{"compound": "cubic Ti3Sb", "space_group": "Pm-3n", "method": "r²SCAN", "compression modulus [GPa]": 120}
{"compound": "orthorhombic V2RhIr", "space_group": "Amm2", "method": "r²SCAN", "rms Fermi velocity [10⁵ m/s]": 3.93}
{"compound": "tetragonal Sr4TiTa3O12", "space_group": "P4/mcc", "method": "r²SCAN", "theoretical density [g/cm^3]": 7.32, "decomposition energy ΔEd (compound minus competing phases) [meV atom⁻¹]": 31, "cohesive energy [eV per atom]": 6.73, "density of states at the Fermi level [per eV per atom]": 0.17}
{"compound": "tetragonal Nb5Co4CuAl2Ge3", "space_group": "I-4m2", "method": "HSE", "calculated electronic band gap [eV]": 0.16}
{"compound": "ScMnCo2", "space_group": "Fm-3m", "method": "r2SCAN, at 300 K with vibrations", "mean atomic volume at T = 300 K (r²SCAN, lattice vibrations included) [Å^3/atom]": 13.43}
{"compound": "tetragonal Ta2Nb8O7", "space_group": "P4/mmm", "method": "r2SCAN, with independent particles", "film k at 193 nm": 2.07, "193 nm refractive index (RI) of the film": 1.52, "thickness needed to block 193 nm light to OD 3 [nm]": 52}
{"compound": "rhombohedral Y2Mg2Zn15", "space_group": "R-3m", "system": "(01-12)-oriented surface", "method": "r²SCAN", "workfunction [eV]": 3.97}
{"compound": "cubic NbCoGe", "space_group": "F-43m", "system": "temperature: 300, bands: hse06, carriers: holes, doping: 19", "method": "perturbation theory (r2SCAN)", "electronic relative permittivity εel provided to AMSET": 20.5}
{"compound": "cubic Rb4HgGa12Sb6P4", "space_group": "I-43m", "method": "HSE", "calculated electronic band gap [eV]": 1.20}
{"compound": "hexagonal Re6OsPt", "space_group": "P-6m2", "method": "r²SCAN", "compression modulus [GPa]": 381}
{"compound": "RbHg2AlTe4", "space_group": "P3121", "method": "HSE", "calculated minimum direct band gap [eV]": 1.85}
{"compound": "Sc2ZrBC3", "space_group": "P4/mmm", "system": "spin-orbit: if heavy", "method": "isotropic Eliashberg theory in r2SCAN", "isotropic Eliashberg Tc (r2SCAN, SOC-corrected where applicable) [K]": 0.0}
{"compound": "tetragonal Li2Ti3Pd2AuIn3", "space_group": "I-4m2", "method": "HSEsol", "ion-clamped dielectric constant": 21.91, "lowest zone-centre optical mode frequency [cm⁻¹]": 77, "highest zone-centre phonon wavenumber with the longitudinal-optical (LO) correction [cm⁻¹]": 422}
{"compound": "hexagonal MnOs3", "space_group": "P63/mmc", "method": "r²SCAN", "average volume per atom [Å^3/atom]": 13.6}
{"compound": "rhombohedral Cu9Au5", "space_group": "R-3m", "system": "(01-15)-oriented surface", "method": "r²SCAN", "remark": "perhaps lowered by a distortion", "γ_surf [J/m^2]": 1.12}
{"compound": "rhombohedral CdMn5Al4As4Se6", "space_group": "R3m", "method": "r²SCAN", "magnetic moment [μB per atom]": 0.00}
{"compound": "monoclinic MnTeO4", "space_group": "P2/c", "method": "HSE", "largest site-resolved magnetic moment [Bohr magnetons]": 4.19, "saturation magnetisation μ_0M_s [T]": 0.00, "lowest energy among non-FM spin configurations, referenced to FM [meV per magnetic atom]": -24.7}
{"compound": "rhombohedral TlNdS2", "space_group": "R-3m", "method": "r2SCAN+rVV10", "average volume per atom [Å^3/atom]": 27.7}
{"compound": "pyrite-type magnesium fluoride", "system": "(201)-oriented surface", "method": "r²SCAN", "γ_surf [J/m^2]": 0.85}
{"compound": "hexagonal NaTi2Cl9", "space_group": "P63/m", "system": "temperature: 300", "method": "r2SCAN+U+rVV10", "c-axis lattice thermal conductivity at 300 K from the Boltzmann transport equation with r2SCAN+U [W/mK]": 0.83}
{"compound": "trigonal AlSiCN", "space_group": "P3m1", "method": "r²SCAN", "average volume per atom [Å^3/atom]": 10.4}
{"compound": "Zr2Te3", "space_group": "R-3", "method": "r2SCAN+rVV10", "magnetic moment [μB per atom]": 0.00}
{"compound": "tetragonal Ag4AsSe4Cl", "space_group": "P4/n", "method": "HSE", "calculated minimum direct band gap [eV]": 1.45, "calculated energy gap including spin-orbit interaction [eV]": 1.26}
{"compound": "monoclinic Na4SnGeBr2Cl6", "space_group": "Pm", "method": "r2SCAN+rVV10", "magnetic moment [μB per atom]": 0.00}
{"compound": "tetragonal calcium peroxide", "space_group": "I4/mmm", "method": "HSE06, on the structure from r2SCAN, of the electrons alone, at long wavelengths", "HSE06 birefringence": 0.072, "index of refraction calculated with HSE06": 1.737, "lab value": "refractive index 1.895 (tetragonal, at 589 nm)"}
{"compound": "orthorhombic ZrSnO4", "space_group": "Cmmm", "system": "temperature: 300", "method": "r²SCAN", "phonon thermal conductivity along the c axis at 300 K from r2SCAN Boltzmann transport calculations [W/mK]": 39.45}
{"compound": "cubic LiPd2Al4", "space_group": "Fd-3m", "method": "r²SCAN", "E_form [eV per atom]": -0.65}
{"compound": "monoclinic FeTlAlH6", "space_group": "C2/m", "method": "HSE", "calculated minimum direct band gap [eV]": 2.62, "calculated energy gap including spin-orbit interaction [eV]": 2.34}
{"compound": "hexagonal ScMn6Si6", "space_group": "P6/mmm", "method": "r²SCAN", "theoretical density [g/cm^3]": 5.34, "decomposition energy ΔEd (compound minus competing phases) [meV atom⁻¹]": 2, "cohesive energy [eV per atom]": 4.38, "density of states at the Fermi level [per eV per atom]": 0.21}
{"compound": "orthorhombic KLi2Ba3Cu2Po2Te6", "space_group": "Cmm2", "method": "r²SCAN", "average volume per atom [Å^3/atom]": 30.9}
{"compound": "monoclinic Au4SnS6", "space_group": "C2/m", "system": "temperature: 300", "method": "Boltzmann equation in PET-MAD, on a structure that the potential relaxed and DFT didn't", "mean lattice thermal conductivity κL at 300 K (BTE, machine learning potential) [W/mK]": 4.70, "largest eigenvalue of the κl tensor at 300 K (MLIP + BTE) [W/mK]": 7.27, "lattice contribution to the thermal conductivity at 300 K, minimized over direction (Boltzmann equation, ML interatomic potential) [W/mK]": 1.69, "ratio of maximum to minimum directional lattice thermal conductivity at 300 K from the Boltzmann transport equation with a machine learning interatomic potential": 4.31, "average lattice thermal conductivity without isotope scattering at 300 K from the Boltzmann transport equation with a machine-learned interatomic potential [W/mK]": 4.73, "avg. phonon linewidth/frequency (300 K, BTE, ML potential) [%]": 1.20}
{"compound": "2H-strontium nickelate", "method": "r²SCAN", "magnetic moment [μB per atom]": 0.00}